## RbLiZrTe3 (P21/m)
r2SCAN+rVV10 results
mean Bader basin volume (Rb): 29.4 Å³
mean Bader basin volume (Li): 3.8 Å³
mean Bader basin volume (Zr): 15.3 Å³
mean Bader basin volume (Te): 48.3 Å³

## C16H14Br2N2O2 (P21/c)
r2SCAN+rVV10 results
quadrupole coupling size (N): 3.61 MHz
highest NQR line (N): 3.02 MHz
field gradient Vzz (Br): 73.8 ×10²¹ V/m²
field gradient's asymmetry (Br): 0.11
quadrupole coupling size (Br): 551 MHz
highest NQR line (Br): 276 MHz

## Na2In(CO3)(PO4) (P21/m)
r2SCAN results
elastic constant (C46): 1.4 GPa

## K2ThNpO6 (Fm-3m)
r2SCAN results
electron effective mass: 15.00 m_e

## LaMg2Rh2 (I4/mmm)
r2SCAN results
interband ε2 (3 eV): 16
interband ε2 (5 eV): 4.3

## NiAu5Zn4 (P4/mmm)
r2SCAN results
plasma frequency: 7.49 eV
rms Fermi velocity: 10.1 ×10⁵ m/s
resistivity times mean free path: 9.31 ×10⁻¹⁶ Ω m²
lowest plasma frequency: 7.16 eV
highest plasma frequency: 7.65 eV
resistivity times mean free path along best axis: 8.68 ×10⁻¹⁶ Ω m²

## Ca2Ni4GaSn3 (P-4m2)
r2SCAN results
mean Bader charge (Ca): 1.41 e
mean Bader charge (Ni): -0.59 e
mean Bader charge (Ga): -0.03 e
mean Bader charge (Sn): -0.15 e

## Sr2Pd3AuZn4 (P-4m2)
r2SCAN results
remark: metallic, and in good metals electrons carry most of the heat
bulk over shear modulus: 4.40
longitudinal sound speed: 3.62 km/s
transverse sound speed: 1.51 km/s
mean sound speed: 1.71 km/s
Debye temperature: 187 K
minimum lattice thermal conductivity: 0.50 W/(m K)